Calculated properties

When I incorporated at one Si lattice site lying 2.1 Å under the mixed Ru/Si termination of CsCl-type RuSi(110) is calculated with rev-vdW-DF2, the signed vertical distance of I above the clean slab's top atoms is -1.62 angstrom, the distance of I from the ideal lattice position is 0.51 angstrom, the d_min(I–Ru) is 2.51 angstrom, the d_min(I–Si) is 2.93 angstrom, the Bader net atomic charge Q(I) is 0.25 e and the Δr_max (host atoms) is 0.96 angstrom.
We ran rev-vdW-DF2 on a single I dopant replacing a host atom 3.1 Å under the W(100) surface and found that its signed vertical distance of I above the clean slab's top atoms is -3.12 angstrom, its distance of I from the ideal lattice position is 0.04 angstrom, its d_min(I–W) is 2.75 angstrom, its Bader net atomic charge Q(I) is -0.41 e and its Δr_max (host atoms) is 0.17 angstrom.